Calculations on Lu1 Sc1 Te3 (No. 36) with r2SCAN+D3(BJ) yield a heat of formation of -1.45 eV/atom. With GGA-PBEsol, we obtain for Ag5 Ba2 Bi1 S3 Se3 (No. 8) a volume per atom of 23.8 Å³ per atom.